DFT results

alpha-Al2O3 (R-3c), F on O's site next to interstitial H, charge -1, spin 1/2, about C1 symmetry, nucleus: Al with 6 O at 1.79 to 2.00 Å, 3.22 Å from the atom with the most spin
functional: DD-PBE0 on HSE06 geometries
remark: this charge is never the stable one; the isotropic part lacks core polarization
a_iso(²⁷Al): 44.7 MHz
axial hyperfine coupling constant b of ²⁷Al with A∥ = a + 2b: 2.10 MHz

wurtzite AlN, As atom occupying a N lattice site (As_{N}), charge +3, spin 1/2, about C1 symmetry, nucleus: Al with 3 N at 1.83 to 1.84 Å and 1 As at 2.53 Å, 2.53 Å from the atom with the most spin
functional: HSE06 hybrid DFT
remark: the isotropic part lacks core polarization
a_iso(²⁷Al): -4.39 MHz
axial hyperfine coupling constant b of ²⁷Al with A∥ = a + 2b: 7.71 MHz